Simulation summary

| formula | symmetry | case | functional | remark | result |
|---|---|---|---|---|---|
| rhombohedral In2Ga3As4Sb | R3m | biaxially strained by +1% in the (0001) plane | GFN1-xTB (tight binding) | - | energy relative to the unstrained cell 1.488 meV/atom; mean in-plane stress, positive in tension 0.902 GPa |
| rhombohedral Lu2PbI2 | R-3m | biaxially strained by -2.25% in the (0001) plane | HSE06+D3(BJ) | - | energy relative to the unstrained cell 8.625 meV/atom; mean in-plane stress, positive in tension -1.820 GPa |
| Cs4BaSr3Bi4 | I-42m | +1.6% biaxial strain in the (001) plane | r2SCAN meta-GGA | - | energy relative to the unstrained cell 1.715 meV/atom; mean in-plane stress, positive in tension 0.324 GPa |
| orthorhombic ordered ZnS0.4Se0.6 | Imm2 | uniaxial strain ∥ [010]: -1.2% | Stillinger-Weber (force field) | - | energy relative to the unstrained cell 0.819 meV/atom; uniaxial stress, positive in tension -1.019 GPa |
| CdZn3Se2Te2 | R3m | +1.5% uniaxial strain along [11-20] | WC | - | energy relative to the unstrained cell 0.898 meV/atom; uniaxial stress, positive in tension 0.728 GPa |
| rocksalt PbSe | - | [110]–[001] shear strain: +2.25% | GFN1-xTB (tight binding) | - | energy relative to the unstrained cell 0.709 meV/atom; shear stress 0.370 GPa |
| monoclinic RbHS | P2_1/m | biaxially strained by +0.75% in the (010) plane | DFT-LDA | - | energy relative to the unstrained cell 0.193 meV/atom; mean in-plane stress, positive in tension 0.175 GPa |
| orthorhombic tridymite (SiO2) | C222_1 | +1% equibiaxial strain in (001), other strain components zero | PET-OMat-S (machine-learned potential) | - | energy relative to the unstrained cell 0.722 meV/atom; mean in-plane stress, positive in tension 0.711 GPa |
| tetragonal RbCsMgBrCl3 | I4mm | biaxially strained by +3% in the (001) plane | PBEsol+D3(BJ)+SOC | - | energy relative to the unstrained cell 8.028 meV/atom; mean in-plane stress, positive in tension 1.381 GPa |
| tetragonal GaAl3P2Sb2 | P-4m2 | uniaxial strain ∥ [001]: +1% | MS-B86bl | - | energy relative to the unstrained cell -0.333 meV/atom; uniaxial stress, positive in tension 0.698 GPa |
| tetragonal Bi3S3O2 | I4/mmm | uniaxial strain ∥ [100]: -3% | PET-OMAD-S+D3(BJ) (machine-learned potential) | - | energy relative to the unstrained cell 4.472 meV/atom; uniaxial stress, positive in tension -2.539 GPa |
| orthorhombic BaCu4As2 | Cmmm | biaxially strained by +2.4% in the (100) plane | HSE12s+SOC | doubtful | energy relative to the unstrained cell 8.797 meV/atom |
| cubic Mg2Si | Fm-3m | uniaxial strain ∥ [001]: -1.2% | PBEsol+D3(BJ) | - | energy relative to the unstrained cell 1.089 meV/atom; uniaxial stress, positive in tension -1.414 GPa |
| tetragonal HfZr2TiO8 | P-42m | biaxially strained by -0.5% in the (100) plane | optPBE-vdW | - | energy relative to the unstrained cell 0.767 meV/atom; mean in-plane stress, positive in tension -2.047 GPa |
| trigonal CoNiCuAl3 | P3m1 | biaxially strained by +1.6% in the (11-20) plane | EAM (force field) | - | energy relative to the unstrained cell 2.765 meV/atom; mean in-plane stress, positive in tension 1.903 GPa |
| monoclinic RbK2InCl4 | P2/m | biaxially strained by +1.5% in the (001) plane | r2SCAN meta-GGA | - | energy relative to the unstrained cell 0.976 meV/atom; mean in-plane stress, positive in tension 0.310 GPa |
| tetragonal ordered Sn0.5Ge3.5C | I-4m2 | biaxially strained by +1% in the (100) plane | DFT-LDA | - | energy relative to the unstrained cell 1.834 meV/atom; mean in-plane stress, positive in tension 1.652 GPa |
| orthorhombic ordered AlAs0.6Sb0.4 | Imm2 | biaxially strained by +2% in the (001) plane | TM | - | energy relative to the unstrained cell 5.680 meV/atom; mean in-plane stress, positive in tension 1.786 GPa |
| cubic SiN2 | Pa-3 | uniaxial strain ∥ [111]: -1% | DFT (PBEsol) | - | energy relative to the unstrained cell 1.911 meV/atom; uniaxial stress, positive in tension -8.417 GPa |
| trigonal SiC | P3m1 | uniaxial strain ∥ [11-20]: +3% | Vashishta (force field) | - | energy relative to the unstrained cell 8.944 meV/atom; uniaxial stress, positive in tension 9.116 GPa |
| ScGa2AlN4 | P-4m2 | -1% biaxial strain in the (110) plane | DFT (PBEsol) | - | energy relative to the unstrained cell 1.684 meV/atom; mean in-plane stress, positive in tension -2.104 GPa |
| monoclinic Cu2HgTiSSe3 | Cm | [001]–[010] shear strain: +1.5% | DFT (PBEsol) | - | energy relative to the unstrained cell 0.191 meV/atom; shear stress 0.185 GPa |
| trigonal AlB5N6 | P3m1 | biaxially strained by +0.75% in the (0001) plane | r2SCAN meta-GGA | - | energy relative to the unstrained cell 1.775 meV/atom; mean in-plane stress, positive in tension 6.348 GPa |
| trigonal Mg5ZnO6 | P-3m1 | biaxially strained by +2.25% in the (0001) plane | PET-OMat-S (machine-learned potential) | - | energy relative to the unstrained cell 10.61 meV/atom; mean in-plane stress, positive in tension 7.487 GPa |
| CdZn3O4 | R3m | -2.4% biaxial strain in the (11-20) plane, other dimensions held | DFT (PBEsol) | doubtful: two programs disagree under PBEsol | energy relative to the unstrained cell 14.21 meV/atom |
| 3R-LaCuO2 | - | biaxially strained by -2.4% in the (0001) plane | rev-vdW-DF2 | - | energy relative to the unstrained cell 11.66 meV/atom; mean in-plane stress, positive in tension -4.197 GPa |
| trigonal Sn3S2Se4 | P-3m1 | biaxially strained by +3% in the (0001) plane | r2SCAN+rVV10 | - | energy relative to the unstrained cell 18.12 meV/atom; mean in-plane stress, positive in tension 3.657 GPa |
| rhombohedral Pb3Sn2Se4Te | R3m | [0001]–[1-100] shear strain: +2.25% | PET-MAD-S 1.6 (machine-learned potential) | - | energy relative to the unstrained cell 1.564 meV/atom; shear stress 0.777 GPa |
| zincblende MgSe | - | biaxially strained by +2.4% in the (111) plane | TM | - | energy relative to the unstrained cell 7.882 meV/atom; mean in-plane stress, positive in tension 2.010 GPa |
| monoclinic Sr3Al2As4 | C2/c | biaxially strained by -0.75% in the (100) plane | DFT (PBEsol) | - | energy relative to the unstrained cell 0.937 meV/atom; mean in-plane stress, positive in tension -0.775 GPa |
| triclinic CsRb3H4Se4 | P1 | uniaxial strain ∥ [100]: -1% | PET-OMat-S (machine-learned potential) | - | energy relative to the unstrained cell 0.205 meV/atom; uniaxial stress, positive in tension -0.220 GPa |
| monoclinic Hf2PtSe3STe2 | Cm | biaxially strained by +1% in the (001) plane | SevenNet-l3i5+D3(BJ) (machine-learned potential) | - | energy relative to the unstrained cell 1.300 meV/atom; mean in-plane stress, positive in tension 0.843 GPa |